Calculated properties

With r2SCAN+rVV10 shifted to the HSE06 gap, we obtain for RaPoI (Immm) an a-axis refractive index at 589 nm of 2.26, a RI at 589 nm (along b) of 3.04 and a refractive index along the c axis at 589 nm of 2.24. With r2SCAN shifted to the HSE06 gap, we obtain for Ba3B6O11F2 (P2_1) a n (λ = 589 nm, E at 25° to c) of 1.63, a RI at 589 nm (along b) of 1.67 and a n (λ = 589 nm, E at 37° to a) of 1.67. With r2SCAN+rVV10 shifted to the HSE06 gap, we obtain for C30H30CoN4O10 (P-1) a n (λ = 589 nm, E at 35° to a) of 1.60, a refractive index n at 44° from [010] (λ = 589 nm) of 1.88 and a n (λ = 589 nm, E at 46° to c) of 2.24. With r2SCAN+rVV10 shifted to the HSE06 gap, we obtain for C18H13AuFP (P-1) a refractive index n at 38° from [010] (λ = 589 nm) of 1.91, a n (λ = 589 nm, E at 49° to c) of 1.99 and a n (λ = 589 nm, E at 54° to a) of 2.03. Calculations on LuPuO4 (P4/mmm) with r2SCAN shifted to the HSE06 gap yield a refractive index at 589 nm (E ⊥ c) of 3.35 and a refractive index along the c axis at 589 nm of 2.76. With r2SCAN+U shifted to the HSE06 gap, we obtain for iron orthotitanate (Fe2TiO4) (C2/c) a n (λ = 589 nm, E at 19° to a) of 2.52, a RI at 589 nm (along b) of 2.57 and a n (λ = 589 nm, E at 36° to c) of 2.62. Calculations on ZnSb4(NH3)6S7 (P-1) with r2SCAN+rVV10 shifted to the HSE06 gap yield a n (λ = 589 nm, E at 7° to c) of 2.49, a n (λ = 589 nm, E at 38° to a) of 2.59 and a refractive index n at 49° from [010] (λ = 589 nm) of 2.71. Calculations on Tl2BaTcBr8 (P2/m) with r2SCAN+rVV10 shifted to the HSE06 gap yield a n (λ = 589 nm, E nearly ⊥ bc) of 2.34, a RI at 589 nm (along b) of 2.61 and a n (λ = 589 nm, E at 5° to c) of 3.14. With r2SCAN+rVV10 shifted to the HSE06 gap, we obtain for C13H18N2O5 (P2_1) a n (λ = 589 nm, E at 48° to a) of 1.58, a RI at 589 nm (along b) of 1.71 and a n (λ = 589 nm, E at 32° to c) of 1.77. With r2SCAN+rVV10 shifted to the HSE06 gap, we obtain for Ca2Ag2US6 (C2/m) a n (λ = 589 nm, E at 26° to a) of 2.90, a RI at 589 nm (along b) of 3.18 and a n (λ = 589 nm, E at 12° to c) of 3.67. With r2SCAN shifted to the HSE06 gap, we obtain for CaB9N (R-3m) a refractive index at 589 nm (E ⊥ c) of 2.80 and a refractive index along the c axis at 589 nm of 3.06. Calculations on Ba2Sc2O5 (Pbam) with r2SCAN shifted to the HSE06 gap yield an a-axis refractive index at 589 nm of 2.00, a RI at 589 nm (along b) of 2.02 and a refractive index along the c axis at 589 nm of 2.01. With r2SCAN+rVV10 shifted to the HSE06 gap, we obtain for Rb4Ta2S11 (Pca2_1) an a-axis refractive index at 589 nm of 2.31, a RI at 589 nm (along b) of 2.34 and a refractive index along the c axis at 589 nm of 2.41. Calculations on Fe2OsCl8 (P1) with r2SCAN+U+rVV10 shifted to the HSE06 gap yield a n (λ = 589 nm, E at 16° to a) of 1.85, a refractive index n at 14° from [010] (λ = 589 nm) of 2.07 and a refractive index approximately perpendicular to (001) at a wavelength of 589 nm of 2.18. With r2SCAN shifted to the HSE06 gap, we obtain for Ag3InF6 (P2_1/c) a n (λ = 589 nm, E at 59° to a) of 1.68, a RI at 589 nm (along b) of 1.70 and a n (λ = 589 nm, E at 27° to c) of 1.70. With r2SCAN+U+rVV10 shifted to the HSE06 gap, we obtain for Rb3NaMn2Cl8 (P-3m1) a refractive index at 589 nm (E ⊥ c) of 1.62 and a refractive index along the c axis at 589 nm of 1.66.